First-principles data

monoclinic Tl6Al4Ga2S3Se9 (Cm) was studied in MACE-MPA-0 (machine-learned potential) (remark: doubtful: it includes the strain energy of another functional's geometry), where its mixing energy relative to Tl2Ga2SSe3 and Tl2Al2SSe3 in the P3m1 structure equals -5.566 meV/atom.
Tl6Al5GaS3Se9 (P31m) was studied in PBE+D4 (remark: doubtful: it includes the strain energy of another functional's geometry), where its mixing energy relative to Tl2Ga2SSe3 and Tl2Al2SSe3 in the P3m1 structure equals -2.794 meV/atom.